Calculated properties

Q: What does r²SCAN+rVV10 and r²SCAN give for orthorhombic AsSbSr2Zn [#36] (remark: signs depend on the cell's orientation)?
A: The e15 is -0.03 C/m2, the e24 is -0.18 C/m2, the e31 is 0.12 C/m2, the e32 is -0.39 C/m2 and the e33 is 0.15 C/m2.

Task: estimate the r²SCAN+U and HSE06 result for SrV4O10 [Cm] (remark: signs depend on the cell's orientation).
Answer: e31 0.00 C/m2, e32 0.15 C/m2, e33 0.34 C/m2 and e35 0.08 C/m2

Q: What does r²SCAN+U and HSE06 give for CuMnSbO6 [P42nm] (remark: signs depend on the cell's orientation)?
A: The e15 is 0.07 C/m2, the e31 is 0.01 C/m2 and the e33 is -0.02 C/m2.

Task: estimate the r²SCAN result for monoclinic Ag4Ge2HgS7 [#9] (remark: signs depend on the cell's orientation).
Answer: e31 0.23 C/m2, e32 -0.49 C/m2, e33 -0.15 C/m2 and e35 0.51 C/m2

Q: What does r²SCAN and HSE06 give for tetragonal BaCu2O8V2 [#122] (remark: signs depend on the cell's orientation)?
A: The e14 is 0.05 C/m2 and the e36 is -0.51 C/m2.

Task: estimate the r²SCAN result for triclinic FeP4Si4 [#1] (remark: signs depend on the cell's orientation).
Answer: e11 0.25 C/m2, e12 0.04 C/m2, e13 -0.07 C/m2, e14 0.00 C/m2, e15 0.03 C/m2 and e16 -0.02 C/m2

Task: estimate the r²SCAN result for triclinic Ge4P4Ru [#1] (remark: signs depend on the cell's orientation).
Answer: e11 0.24 C/m2, e12 0.09 C/m2, e13 -0.02 C/m2, e14 0.06 C/m2, e15 0.02 C/m2 and e16 -0.04 C/m2

Task: estimate the r²SCAN and PBEsol+U result for monoclinic FeS4Zr2 [#8] (remark: signs depend on the cell's orientation).
Answer: e31 -0.18 C/m2, e32 0.22 C/m2, e33 0.69 C/m2 and e35 -0.25 C/m2

Q: What does r²SCAN+rVV10 and r²SCAN give for monoclinic AlSe3Y [#6] (remark: signs depend on the cell's orientation)?
A: The e11 is 0.02 C/m2, the e12 is -0.59 C/m2, the e13 is -0.44 C/m2, the e15 is -0.24 C/m2, the e24 is -0.01 C/m2 and the e26 is 0.01 C/m2.

Q: What does r²SCAN+rVV10 and r²SCAN give for monoclinic AsS2 [#5] (remark: signs depend on the cell's orientation)?
A: The e34 is -0.07 C/m2 and the e36 is 0.01 C/m2.

Task: estimate the r²SCAN+rVV10 and r²SCAN result for monoclinic CdMg2Se3 [#9] (remark: signs depend on the cell's orientation).
Answer: e31 0.14 C/m2, e32 0.13 C/m2, e33 -0.27 C/m2 and e35 0.00 C/m2

Task: estimate the r²SCAN result for BaSi4O9 [P-6c2] (remark: signs depend on the cell's orientation).
Answer: e22 0.00 C/m2